Simulation summary

| crystal | space group | functional | near-Fermi-level density of states (DOS, window half-width ≈ 0.2 eV) [states/eV per atom] | G_Hill [GPa] | Young's modulus E in the Hill approximation [GPa] | single-crystal elastic constant C11 [GPa] | single-crystal elastic constant C12 [GPa] | single-crystal elastic constant C44 [GPa] | lab value |
|---|---|---|---|---|---|---|---|---|---|
| α-Sn | Fd-3m, no. 227 | GGA-PBEsol | 0.070 | 21.94 | 56.04 | 62.33 | 31.75 | 27.94 | C11 69.1 GPa (α (diamond cubic)), C12 29 GPa (diamond), C44 36 GPa (gray tin (α), single crystal); Sn (I41/amd): Young's modulus 50 GPa (293 K, annealed); Sn (β, I41/amd): shear modulus 18 GPa |